First-principles data

The reaction SiH(NMe2)3 → SiH(NMe2)2* + NMe2* (dissociative adsorption) on bare siloxane-terminated α-quartz SiO2(0001) (1.44 nm² supercell) was studied in rev-vdW-DF2//r2SCAN+rVV10 (remark: r2SCAN+rVV10 missed its lab check on barriers; may be largely strain), where its intrinsic activation energy (adsorbed state to transition state) equals 3.38 eV, its saddle-point energy relative to the reactant asymptote equals 2.91 eV and its overall energy barrier (largest rise from any state to a subsequent one) equals 3.38 eV.

Within r2SCAN ΔSCF on r2SCAN+rVV10 geometries, an N atom (in C9H23HfN3; bonded to 2 C and Hf, and to Hf of the surface; one of 2 alike) of the adsorbed product of the step O-Hf(NEtMe)3* + O → O-Hf(NEtMe)2(NMeCHMe)* + OH (earlier: Hf(NEtMe)4 binds at O-H and loses NEtMe as HNEtMe) on hydroxylated monoclinic HfO2(-111), with 2.3 terminal OH and 2.3 bridging OH per nm² (coverage 0.76 per nm²) (remark: its lab check passed, but had no case like this; the product may have lower forms) is found to have a N 1s binding energy (referenced to the vacuum level of the adsorbate-free surface, calibrated to one measured line) of 402.94 eV.